Simulation summary

Compound; System; Functional; Remark; Result
solid Ti(C10H11)Cl3 (C10H11 has SMILES c1cc2c([cH-]1)C1CCC2C1); molecular crystal, space group Pca21, 4 formula units per primitive cell; r2SCAN+rVV10//rev-vdW-DF2; the same calculation in rev-vdW-DF2 missed its lab check on differences between like compounds; "ΔE_sub (static, no vibrations) 114.0 kJ mol⁻¹; estimated sublimation enthalpy ΔH_sub at 298 K (static ΔE_sub − 2RT) 109.0 kJ mol⁻¹"
solid Ni(C13H14) (C13H14 has SMILES c1c[cH-]c(CCCc2ccc[cH-]2)c1); molecular crystal, space group P21/c, 4 formula units per primitive cell; r2SCAN+rVV10//rev-vdW-DF2; the same calculation in rev-vdW-DF2 missed its lab check on differences between like compounds; "ΔE_sub (static, no vibrations) 103.0 kJ mol⁻¹; estimated sublimation enthalpy ΔH_sub at 298 K (static ΔE_sub − 2RT) 98.0 kJ mol⁻¹"
solid In(C15H27P2) (C15H27P2 has SMILES CC(C)(C)c1pc(C(C)(C)C)c(C(C)(C)C)[p-]1); molecular crystal, P-1, Z = 2 (primitive cell), ordered model of the disordered structure; PBE0-D4//rev-vdW-DF2; the same calculation in rev-vdW-DF2 missed its lab check on differences between like compounds; "ΔE_sub (static, no vibrations) 118.0 kJ mol⁻¹; estimated sublimation enthalpy ΔH_sub at 298 K (static ΔE_sub − 2RT) 113.0 kJ mol⁻¹; D4 term of the sublimation energy excluding zero-point and thermal effects 131.0 kJ mol⁻¹"
sublimation 1/2 Ta2(OiPr)8(OMe)2(s) → TaC13H31O5(g); P-1 molecular crystal with 1 formula unit in the primitive unit cell; r2SCAN-D4//rev-vdW-DF2; the same calculation in rev-vdW-DF2 missed its lab check on differences between like compounds; "ΔE_sub (static, no vibrations) 140.4 kJ mol⁻¹; molar sublimation enthalpy Δ_subH_m(298 K) 136.2 kJ mol⁻¹"
sublimation 1/2 Cu2(iPr-guan)2(s) → CuC9H20N3(g); molecular lattice, space group C2221, primitive-cell Z = 2; PBE0-D4//rev-vdW-DF2; the same calculation in rev-vdW-DF2 missed its lab check on differences between like compounds; "ΔE_sub (static, no vibrations) 276.5 kJ mol⁻¹; molar sublimation enthalpy Δ_subH_m(298 K) 269.8 kJ mol⁻¹"
solid Ga(C10H18N3)H2 (C10H18N3 has SMILES CN(C)Cc1ccc(CN(C)C)[n-]1); molecular crystal, space group P21/c, Z = 4 in the primitive cell, hypothetical structure based on the Al analogue; r2SCAN-D4//rev-vdW-DF2; the same calculation in rev-vdW-DF2 missed its lab check on differences between like compounds; "ΔE_sub (static, no vibrations) 91.9 kJ mol⁻¹; estimated sublimation enthalpy ΔH_sub at 298 K (static ΔE_sub − 2RT) 86.9 kJ mol⁻¹; D4 term of the sublimation energy excluding zero-point and thermal effects 57.5 kJ mol⁻¹"
solid Zn(C14H24N)(Et) (C14H24N has SMILES Cc1c(C)c(C)[c-](CCCN(C)C)c1C); molecular crystal, space group Pna21, 4 formula units per primitive cell; PBE0-D4//rev-vdW-DF2; "the same calculation in rev-vdW-DF2 missed its lab check on differences between like compounds; the molecule's bonding changes as it leaves the crystal"; "ΔE_sub (static, no vibrations) 102.3 kJ mol⁻¹; estimated sublimation enthalpy ΔH_sub at 298 K (static ΔE_sub − 2RT) 97.4 kJ mol⁻¹; D4 term of the sublimation energy excluding zero-point and thermal effects 105.0 kJ mol⁻¹"
solid Ru(C5H4Me)2; molecular crystal, space group P21/c, Z = 4 in the primitive cell, hypothetical structure based on the Fe analogue; r2SCAN-D4//rev-vdW-DF2; the same calculation in rev-vdW-DF2 missed its lab check on differences between like compounds; "ΔE_sub (static, no vibrations) 85.3 kJ mol⁻¹; molar sublimation enthalpy Δ_subH_m(298 K) 80.3 kJ mol⁻¹; D4 term of the sublimation energy excluding zero-point and thermal effects 54.5 kJ mol⁻¹"
solid C8H18Si2 (SMILES C[Si](C)(C)C#C[Si](C)(C)C); molecular crystal, space group P21/c, 2 formula units per primitive cell; PBE0-D4//rev-vdW-DF2; the same calculation in rev-vdW-DF2 missed its lab check on differences between like compounds; "ΔE_sub (static, no vibrations) 76.3 kJ mol⁻¹; molar sublimation enthalpy Δ_subH_m(298 K) 70.4 kJ mol⁻¹; D4 term of the sublimation energy excluding zero-point and thermal effects 82.5 kJ mol⁻¹"
the sublimation 1/4 W4Cl16S4(s) → WCl4S(g); molecular crystal, space group P21/c, 2 formula units per primitive cell; r2SCAN+rVV10//rev-vdW-DF2; the same calculation in rev-vdW-DF2 missed its lab check on differences between like compounds; "ΔE_sub (static, no vibrations) 86.1 kJ mol⁻¹; molar sublimation enthalpy Δ_subH_m(298 K) 81.2 kJ mol⁻¹"
the sublimation 1/2 Zn2(C14H25N2Si)2(Me)2(s) → ZnC15H28N2Si(g) (C14H25N2Si has SMILES CC(C)C(C)(C)[Si](C)(C)[N-]Cc1ccccn1); molecular crystal, space group P21/c, 2 formula units per primitive cell; r2SCAN+rVV10//rev-vdW-DF2; the same calculation in rev-vdW-DF2 missed its lab check on differences between like compounds; "ΔE_sub (static, no vibrations) 158.7 kJ mol⁻¹; estimated sublimation enthalpy ΔH_sub at 298 K (static ΔE_sub − 2RT) 153.7 kJ mol⁻¹"
the sublimation 1/2 Ti2(C6H15NSi)2(NMe2)4(s) → TiC10H27N3Si(g) (C6H15NSi has SMILES CC[Si]([N-2])(CC)CC); molecular crystal, space group P21/c, 2 formula units per primitive cell; r2SCAN-D4//rev-vdW-DF2; the same calculation in rev-vdW-DF2 missed its lab check on differences between like compounds; "ΔE_sub (static, no vibrations) 295.4 kJ mol⁻¹; molar sublimation enthalpy Δ_subH_m(298 K) 292.0 kJ mol⁻¹"
solid Zn(C9H16NO2)2 (C9H16NO2 has SMILES COCCCN=C(C)C=C(C)[O-]); molecular crystal, sp. gr. P2/c, Z(primitive) = 2; r2SCAN+rVV10//rev-vdW-DF2; the same calculation in rev-vdW-DF2 missed its lab check on differences between like compounds; "ΔE_sub (static, no vibrations) 183.9 kJ mol⁻¹; molar sublimation enthalpy Δ_subH_m(298 K) 179.6 kJ mol⁻¹"
solid GeCl4; molecular crystal, space group P21/c, 4 formula units per primitive cell; rev-vdW-DF2; "this method missed its lab check on differences between like compounds; this functional's sublimation energies depend on the pseudopotentials"; "ΔE_sub (static, no vibrations) 50.5 kJ mol⁻¹; molar sublimation enthalpy Δ_subH_m(298 K) 45.5 kJ mol⁻¹; energy cost of breaking up the lattice into free molecules without geometry relaxation 50.5 kJ mol⁻¹; monomer relaxation energy E(optimized) − E(crystal geometry) -0.1 kJ mol⁻¹"
sublimation Zr2(NMe2)8(s) → Zr2(NMe2)8(g); molecular crystal, space group C2/c, Z = 2 in the primitive cell, hypothetical structure based on the Hf analogue; r2SCAN-D4//rev-vdW-DF2; the same calculation in rev-vdW-DF2 missed its lab check on differences between like compounds; "ΔE_sub (static, no vibrations) 128.4 kJ mol⁻¹; molar sublimation enthalpy Δ_subH_m(298 K) 125.4 kJ mol⁻¹; D4 term of the sublimation energy excluding zero-point and thermal effects 87.3 kJ mol⁻¹"
sublimation Li8(OtBu)8(s) → Li8(OtBu)8(g); I-4 molecular crystal with 1 formula unit in the primitive unit cell; r2SCAN-D4//rev-vdW-DF2; "the same calculation in rev-vdW-DF2 missed its lab check on differences between like compounds; the crystal's structure is less sure, from a coarse mesh"; "ΔE_sub (static, no vibrations) 151.1 kJ mol⁻¹; molar sublimation enthalpy Δ_subH_m(298 K) 148.3 kJ mol⁻¹; D4 term of the sublimation energy excluding zero-point and thermal effects 109.6 kJ mol⁻¹"
Mn(CO)5H in solid form; molecular crystal, sp. gr. C2/c, Z(primitive) = 4; r2SCAN+rVV10//rev-vdW-DF2; the same calculation in rev-vdW-DF2 missed its lab check on differences between like compounds; "ΔE_sub (static, no vibrations) 66.9 kJ mol⁻¹; molar sublimation enthalpy Δ_subH_m(298 K) 62.3 kJ mol⁻¹"
solid Y(C5Me5)2(allyl); molecular crystal, sp. gr. P21/c, Z(primitive) = 4; rev-vdW-DF2; "this method missed its lab check on differences between like compounds; this functional's sublimation energies depend on the pseudopotentials"; "ΔE_sub (static, no vibrations) 130.0 kJ mol⁻¹; estimated sublimation enthalpy ΔH_sub at 298 K (static ΔE_sub − 2RT) 125.0 kJ mol⁻¹; energy cost of breaking up the lattice into free molecules without geometry relaxation 134.7 kJ mol⁻¹; monomer relaxation energy E(optimized) − E(crystal geometry) -4.8 kJ mol⁻¹"
sublimation Ga2(NEt2)2(tBu)2H2(s) → Ga2(NEt2)2(tBu)2H2(g); molecular crystal, sp. gr. P21/c, Z(primitive) = 2; rev-vdW-DF2; "this method missed its lab check on differences between like compounds; this functional's sublimation energies depend on the pseudopotentials"; "ΔE_sub (static, no vibrations) 119.2 kJ mol⁻¹; estimated sublimation enthalpy ΔH_sub at 298 K (static ΔE_sub − 2RT) 114.3 kJ mol⁻¹; energy cost of breaking up the lattice into free molecules without geometry relaxation 122.1 kJ mol⁻¹; monomer relaxation energy E(optimized) − E(crystal geometry) -2.9 kJ mol⁻¹"
solid W(C8H10)(CO)3 (C8H10 has SMILES Cc1cccc(C)c1); molecular crystal, space group P21/m, Z = 2 in the primitive cell, hypothetical structure based on the Cr analogue; PBE0-D4//rev-vdW-DF2; the same calculation in rev-vdW-DF2 missed its lab check on differences between like compounds; "ΔE_sub (static, no vibrations) 110.2 kJ mol⁻¹; molar sublimation enthalpy Δ_subH_m(298 K) 104.3 kJ mol⁻¹; D4 term of the sublimation energy excluding zero-point and thermal effects 91.1 kJ mol⁻¹"
solid Hf(C11H19O2)4 (C11H19O2 has SMILES CC(C)C(=O)C=C([O-])CC(C)(C)C); molecular crystal, sp. gr. C2/c, Z(primitive) = 2; r2SCAN-D4//rev-vdW-DF2; the same calculation in rev-vdW-DF2 missed its lab check on differences between like compounds; "ΔE_sub (static, no vibrations) 169.5 kJ mol⁻¹; molar sublimation enthalpy Δ_subH_m(298 K) 167.3 kJ mol⁻¹; D4 term of the sublimation energy excluding zero-point and thermal effects 131.0 kJ mol⁻¹"
solid Ni(C10H20N3S2)2 (C10H20N3S2 has SMILES CCN(CC)C(=S)N=C([S-])N(CC)CC); molecular crystal, sp. gr. P-1, Z(primitive) = 2; rev-vdW-DF2; "this method missed its lab check on differences between like compounds; this functional's sublimation energies depend on the pseudopotentials"; "ΔE_sub (static, no vibrations) 221.2 kJ mol⁻¹; molar sublimation enthalpy Δ_subH_m(298 K) 218.0 kJ mol⁻¹; energy cost of breaking up the lattice into free molecules without geometry relaxation 229.4 kJ mol⁻¹; monomer relaxation energy E(optimized) − E(crystal geometry) -8.2 kJ mol⁻¹"
solid Ru(C5Me5)2; molecular crystal, space group Cmce, 2 formula units per primitive cell, hypothetical packing copied from the Fe analogue; PBE0-D4//rev-vdW-DF2; the same calculation in rev-vdW-DF2 missed its lab check on differences between like compounds; "ΔE_sub (static, no vibrations) 89.9 kJ mol⁻¹; molar sublimation enthalpy Δ_subH_m(298 K) 85.2 kJ mol⁻¹; D4 term of the sublimation energy excluding zero-point and thermal effects 110.4 kJ mol⁻¹"
solid Al(iPr-amd)2Cl; molecular crystal, space group C2/c, Z = 2 in the primitive cell, hypothetical structure based on the Ga analogue; PBE0-D4//rev-vdW-DF2; the same calculation in rev-vdW-DF2 missed its lab check on differences between like compounds; "ΔE_sub (static, no vibrations) 117.9 kJ mol⁻¹; estimated sublimation enthalpy ΔH_sub at 298 K (static ΔE_sub − 2RT) 113.0 kJ mol⁻¹; D4 term of the sublimation energy excluding zero-point and thermal effects 131.0 kJ mol⁻¹"